Simulation summary

| Crystal | System | Theory | Remark | Result |
|---|---|---|---|---|
| tetragonal (P42/nmc) phase of Hf₀.₅Zr₀.₅O₂ with cation-site Ta on 6.25% of cation sites and anion-site N on 3.12% of anion sites | zero stress, one Hf₁₅Zr₁₅Ta₂O₆₂N₂ special quasirandom structure (SQS) | r2SCAN+rVV10 | this method missed its lab check; the cell is held, and may deform if free; functionals disagree widely | mean static k value at fixed strain 56.5; minimum principal static dielectric constant (clamped, constant strain) 18.6; intermediate principal value of the clamped static dielectric tensor 68.2; largest principal static dielectric constant at fixed strain 82.7 |
| Ga-substituted perovskite SrTiO₃ (1 Ga_Ti + 1 H_i per 8 f.u.) | 0 K clamped monodomain response, lowest-energy atomic arrangement found, zero-stress geometry in Pm, axes a_pc ≤ b_pc ≤ c_pc | LDA | the same calculation in r2SCAN+rVV10 missed its lab check; functionals disagree over twofold along one direction; functionals disagree on whether it's polar; the cell is polar, so this may be a frozen ferroelectric's response; omits the quantum motion that keeps real SrTiO3 non-polar | orientationally averaged static dielectric constant 187; a-axis static dielectric constant 98.2; static dielectric constant along b 145; c-axis static dielectric constant 317 |
| tetragonal (P42/nmc) phase of HfO₂ with cation-site Al on 6.25% of cation sites and anion-site F on 3.12% of anion sites | zero stress, one Hf₃₀Al₂O₆₂F₂ special quasirandom structure (SQS) | LDA | the same calculation in r2SCAN+rVV10 missed its lab check; the cell is held, and may deform if free; functionals disagree widely | mean static k value at fixed strain 45.5; minimum principal static dielectric constant (clamped, constant strain) 19.3; intermediate principal value of the clamped static dielectric tensor 56.3; largest principal static dielectric constant at fixed strain 60.8 |
| ferroelectric Pca21-phase Hf₀.₂₅Zr₀.₇₅O₂ with uncompensated V_O (3.12% of O sites) | zero stress, one Zr₂₄Hf₈O₆₂ special quasirandom structure (SQS) | r2SCAN+rVV10 | not checked against measurements | mean static k value at fixed strain 24.0; tr(ε_∞)/3 5.41; ε_aa(0) at fixed strain, a being the long axis 21.1; static relative permittivity ε_r along the b axis at constant strain 25.7; static dielectric constant along the polar c axis at fixed strain 25.2 |